monoclinic La2NSeF (C2/m) | GGA-PBEsol (remark: without LO-TO splitting) | maximum zone-center phonon frequency (no LO-TO splitting): 513 cm^-1
trigonal InSnBi (P3m1) | GGA-PBEsol (remark: without LO-TO splitting) | maximum zone-center phonon frequency (no LO-TO splitting): 99 cm^-1
orthorhombic CdHg2Se2Te (Cmc21) | GGA-PBEsol (remark: without LO-TO splitting) | maximum zone-center phonon frequency (no LO-TO splitting): 184 cm^-1
cubic SrCaAuAg (F-43m) | MACE-MPA-0 (machine-learned potential) (remark: without LO-TO splitting) | maximum zone-center phonon frequency (no LO-TO splitting): 141 cm^-1
Ta3In2Se6 (R32) | GGA-PBEsol (remark: without LO-TO splitting) | maximum zone-center phonon frequency (no LO-TO splitting): 255 cm^-1
tetragonal HgP2 (P43212) | PET-MAD-S 1.6 (machine-learned potential) (remark: without LO-TO splitting) | maximum zone-center phonon frequency (no LO-TO splitting): 434 cm^-1
tetragonal MnFe2Ni3 (P4/nmm) | GGA-PBEsol (remark: without LO-TO splitting) | maximum zone-center phonon frequency (no LO-TO splitting): 309 cm^-1
trigonal IrCo4Pt (P-3m1) | GGA-PBEsol (remark: without LO-TO splitting) | maximum zone-center phonon frequency (no LO-TO splitting): 300 cm^-1
ZrCoBC (P4/nmm) | SevenNet-0 (machine-learned potential) (remark: without LO-TO splitting) | maximum zone-center phonon frequency (no LO-TO splitting): 1016 cm^-1
hexagonal Sc3IrRh2Sn3 (P-62m) | GGA-PBEsol (remark: without LO-TO splitting) | maximum zone-center phonon frequency (no LO-TO splitting): 240 cm^-1
rhombohedral BiSbSeTe2 (R3m) | PET-OMat-S+D3(BJ) (machine-learned potential) (remark: without LO-TO splitting) | maximum zone-center phonon frequency (no LO-TO splitting): 174 cm^-1
NaAlI4 (I-4) | PET-OMAD-S (machine-learned potential) (remark: doubtful: it relaxed to a cell whose proportions differ from the given one's by over 8%; without LO-TO splitting) | maximum zone-center phonon frequency (no LO-TO splitting): 327 cm^-1
monoclinic Bi2In2Sb2Te9 (C2/m) | rVV10 (remark: without LO-TO splitting) | maximum zone-center phonon frequency (no LO-TO splitting): 145 cm^-1
monoclinic RhAgTe4 (P2/m) | SevenNet-0 (machine-learned potential) (remark: without LO-TO splitting) | maximum zone-center phonon frequency (no LO-TO splitting): 164 cm^-1
BaCu2Si (P63/mmc) | GGA-PBEsol (remark: without LO-TO splitting) | maximum zone-center phonon frequency (no LO-TO splitting): 328 cm^-1
tetragonal Sr4SbTe2Cl (I4/mmm) | SevenNet-0 (machine-learned potential) (remark: without LO-TO splitting) | maximum zone-center phonon frequency (no LO-TO splitting): 134 cm^-1
SrMnIrP2 (I-4m2) | GGA-PBEsol (remark: without LO-TO splitting) | maximum zone-center phonon frequency (no LO-TO splitting): 407 cm^-1
monoclinic CoNi2Sn4 (C2/m) | SevenNet-0 (machine-learned potential) (remark: without LO-TO splitting) | maximum zone-center phonon frequency (no LO-TO splitting): 220 cm^-1
Mg4ScZn5 (P4/mmm) | MACE-MPA-0 (machine-learned potential) (remark: without LO-TO splitting) | maximum zone-center phonon frequency (no LO-TO splitting): 201 cm^-1
hexagonal BaAgSi (P63/mmc) | GGA-PBEsol (remark: without LO-TO splitting) | maximum zone-center phonon frequency (no LO-TO splitting): 261 cm^-1
orthorhombic RuFeIr4 (Pmmm) | GGA-PBEsol (remark: without LO-TO splitting) | maximum zone-center phonon frequency (no LO-TO splitting): 218 cm^-1
orthorhombic Ta2Ni5 (Ibam) | PET-OMat-S (machine-learned potential) (remark: without LO-TO splitting) | maximum zone-center phonon frequency (no LO-TO splitting): 290 cm^-1
trigonal ordered Mg0.25Cd0.75S0.25Te0.75 (P3m1) | GGA-PBEsol (remark: without LO-TO splitting) | maximum zone-center phonon frequency (no LO-TO splitting): 273 cm^-1
monoclinic ordered Mg0.4Cd0.6Se0.4Te0.6 (Cm) | PET-MAD-S 1.6 (machine-learned potential) (remark: without LO-TO splitting) | maximum zone-center phonon frequency (no LO-TO splitting): 282 cm^-1
trigonal RhCoCu2Al6 (P3m1) | PET-OMat-S (machine-learned potential) (remark: without LO-TO splitting) | maximum zone-center phonon frequency (no LO-TO splitting): 360 cm^-1
hexagonal Zr2V3Ir (P63/mmc) | GGA-PBEsol (remark: without LO-TO splitting) | maximum zone-center phonon frequency (no LO-TO splitting): 338 cm^-1
monoclinic V6C5 (C2/m) | PET-MAD-S 1.6 (machine-learned potential) (remark: without LO-TO splitting) | maximum zone-center phonon frequency (no LO-TO splitting): 766 cm^-1
CaLa2Zn (P4mm) | GGA-PBEsol (remark: without LO-TO splitting) | maximum zone-center phonon frequency (no LO-TO splitting): 154 cm^-1
cubic NbFeIrAl (F-43m) | PET-OMat-S (machine-learned potential) (remark: without LO-TO splitting) | maximum zone-center phonon frequency (no LO-TO splitting): 292 cm^-1
Pt2AgB (P21/m) | GGA-PBEsol (remark: doubtful: it relaxed to a cell whose proportions differ from the given one's by over 8%; without LO-TO splitting) | maximum zone-center phonon frequency (no LO-TO splitting): 623 cm^-1
tetragonal BaSr2Zn (P4/mmm) | MACE-MPA-0 (machine-learned potential) (remark: without LO-TO splitting) | maximum zone-center phonon frequency (no LO-TO splitting): 96 cm^-1
Fe2HfF8 (I-42m) | PET-OMat-S (machine-learned potential) (remark: without LO-TO splitting) | maximum zone-center phonon frequency (no LO-TO splitting): 585 cm^-1